Simulation summary

According to ωB97M-V/SMD//B3LYP-D4, Si-Sn bond breaking by F⁻(aq) in SiGeSn modeled as a SiH2(OH)-SnH3 cluster (3 added explicit waters, c(etchant) = 1 mol/L, along the associative path) (remark: this method missed its lab check) has a ΔG of the reactant complex vs. separated reactants (25 °C) of 22.5 kJ/mol, a ΔG of the first intermediate (adduct) vs. separated reactants at 25 °C of 27.7 kJ/mol, a relative Gibbs energy ΔG of INT2 (bond cleaved, incoming group bound to the central atom, 25 °C, separated reactants as zero) of -14.0 kJ/mol, a G_rel of the 3rd TS (H transfer, T = 25 °C, zero at separated reactants) of 17.5 kJ/mol and a Gibbs free energy change from the separated reactants to the product complex at 25 °C of -50.1 kJ/mol.
At the HISS level, N_O defect near the interface between amorphous HfO2 and the amorphous InGa3Zn2O8 beneath it (5.5 Å into the amorphous HfO2 from interface 1, at a site bonded to 4 Hf, Fermi level at the VBM of amorphous InGa3Zn2O8, against N2 molecules and O2 molecules) (remark: one site in one model; not checked against measurements) shows an E_form(q = 0) of 5.34 eV and an E_form(q = -1) of 8.48 eV.
According to RPBE on rescaled r2SCAN geometries, a S interstitial defect (S_i) in rhodium silicide [Pnma] (1 bar S2 atmosphere, in the absence of compound formation) (remark: not checked against measurements) has a common logarithm of the equilibrium S-to-host atom ratio in solid solution at 100 °C of -49.2, a common logarithm of the equilibrium S-to-host atom ratio in solid solution at 400 °C of -29.8 and a common logarithm of the equilibrium S-to-host atom ratio in solid solution at 800 °C of -20.7.
At the HISS level, a substitutional Zn impurity (Zn_C) in carbon [Fd-3m] (spin magnetic moments of 2 and 1 μB in charge states 0 and -1, respectively) (remark: the spin is unsure) shows a ΔQ (0/-1) of 0.57 amu^½ Å and a largest atomic displacement between the 0 and -1 charge states of 0.05 Å.
At the r2SCAN level, a freestanding 1.3-nm-thick (110)-oriented thin film of scandium trialuminide [Pm-3m] (thickness 9 atomic layers, two Al-terminated surfaces, plus an ordered top-side O adlayer, areal density 4.2 at./nm²) shows a relaxed d_1,2 (top layer = 1) of 1.331 Å, a relaxed d_2,3 (top layer = 1) of 1.492 Å and a relaxed d_3,4 (top layer = 1) of 1.479 Å.
According to LAK on r2SCAN geometries, an O atom (bonded to 1 Ga and 2 Zn; to 1 Ga and 3 Zn without the defect; 2.14 Å from the defect) at an O vacancy (charge +2; the missing O was bonded to 3 Zn; nearest metals Zn at 1.8 Å, Zn at 1.9 Å, Ga at 3.0 Å, Ga at 3.1 Å and Ga at 3.2 Å) in amorphous Ga-Zn-O with Ga:Zn = 1:2 (remark: such values missed their lab check; a learned potential made the glass; includes a lasting rearrangement of the glass) has a ¹⁷O QCC (C_Q) of 4.41 MHz.
At the r2SCAN ΔSCF on r2SCAN+rVV10 geometries level, a Ta atom (bonded to 5 F, and to 2 O of the surface) of intact adsorbed TaF5 on OH-terminated amorphous HfO2 (6.7 OH nm⁻²) (surface coverage 0.84 nm⁻²) (remark: not checked against measurements; one small patch, and a learned potential made the glass; less sure, as electrons probably drifted into a level that the hole pulls down; less sure for a transition metal in a compound) shows a Ta 4f7/2 CLS relative to Ta coordinated to 5 F in an isolated TaF5 molecule of -3.30 eV and a final-state contribution to the Ta 4f7/2 core-level shift relative to Ta bonded to 5 F in gas-phase TaF5 of -1.92 eV.
At the rev-vdW-DF2 level, the reaction Hf(MeCp)2* → Hf(cyclo[C(CH2)CHCHCHCH])(MeCp)* + H* on Si-terminated HfSi(210) (axes b < c < a) (remark: this method puts whole depositions too far uphill; an adsorbate's ring lies on the surface, and has nearly left its metal) shows a reaction energy relative to isolated adsorbed species, without coadsorbate interactions of -0.23 eV.